Mn2SiGe in P21
functional: PBE
minimum nearest-neighbour distance: 2.297 Å

ThTi2O6 in C2/m
functional: r²SCAN
minimum nearest-neighbour distance: 1.855 Å

BaLa$_{2}$ZrO$_{6}$ in P2$_{1}$/c
functional: PBEsol
minimum nearest-neighbour distance: 2.080 Å

SnGeSb$_{2}$Te$_{5}$ in Cm
functional: PBE
minimum nearest-neighbour distance: 2.819 Å

Sn4Ge3 in C2/m
functional: PBEsol
minimum nearest-neighbour distance: 2.809 Å

IrCoGeSi in P21
functional: PBE
minimum nearest-neighbour distance: 2.317 Å

HfZrO4 in Pc
functional: PBEsol
minimum nearest-neighbour distance: 2.030 Å

Mg$_{3}$ZnO$_{4}$ in C2/m
functional: PBEsol
minimum nearest-neighbour distance: 2.096 Å

Ni$_{2}$Cu$_{5}$ in C2/m
functional: r²SCAN
minimum nearest-neighbour distance: 2.478 Å

PdNi5 in C2/m
functional: PBEsol
minimum nearest-neighbour distance: 2.399 Å

thortveitite-type Sc$_{2}$Si$_{2}$O$_{7}$
functional: PBEsol
minimum nearest-neighbour distance: 1.619 Å

AuCu5 in P2/m
functional: PBE
minimum nearest-neighbour distance: 2.533 Å

W2Mo3 in C2/m
functional: PBEsol
minimum nearest-neighbour distance: 2.714 Å

Ir4Pd in C2/m
functional: PBE
minimum nearest-neighbour distance: 2.702 Å

MnFe6 in C2/m
functional: PBEsol
minimum nearest-neighbour distance: 2.407 Å

BaPCl in Cc
functional: PBEsol
minimum nearest-neighbour distance: 2.255 Å

CaC$_{2}$-II
functional: PBEsol
minimum nearest-neighbour distance: 1.261 Å

theta-Al$_{2}$O$_{3}$ in C2/m
functional: PBE
minimum nearest-neighbour distance: 1.771 Å

HfOS(001) surface in P2$_{1}$3, 8.5 Å thick film
functional: PBEsol
remark: doubtful
minimum nearest-neighbour distance: 1.912 Å

NaLiAl2O4 in C2/m
functional: PBEsol
minimum nearest-neighbour distance: 1.907 Å

Ni2Cu3 in C2/m
functional: PBE
minimum nearest-neighbour distance: 2.515 Å

PtNiSiGe in P2$_{1}$
functional: LDA
minimum nearest-neighbour distance: 2.313 Å

Pt$_{2}$GeSi in P2$_{1}$/m
functional: PBEsol
minimum nearest-neighbour distance: 2.406 Å

InCu$_{3}$O$_{2}$ in P2
functional: PBEsol
minimum nearest-neighbour distance: 1.811 Å

Ru$_{2}$GaBi in P2$_{1}$
functional: PBEsol
minimum nearest-neighbour distance: 2.522 Å

Cu$_{2}$GeSe$_{3}$ in Cc
functional: r²SCAN
minimum nearest-neighbour distance: 2.374 Å

NaLiSb$_{2}$Se$_{4}$ in Cm
functional: PBEsol
minimum nearest-neighbour distance: 2.518 Å

Na6ZnSn2 in C2/m
functional: PBE
minimum nearest-neighbour distance: 2.606 Å

FeSbS in P21/c
functional: PBEsol
minimum nearest-neighbour distance: 2.180 Å

Zr$_{4}$CN$_{3}$ in C2/m
functional: PBEsol
minimum nearest-neighbour distance: 2.277 Å

Ti$_{3}$CN$_{2}$ in C2/c
functional: PBEsol
minimum nearest-neighbour distance: 2.095 Å

HfTiGeSi$_{3}$ in C2
functional: PBEsol
minimum nearest-neighbour distance: 2.582 Å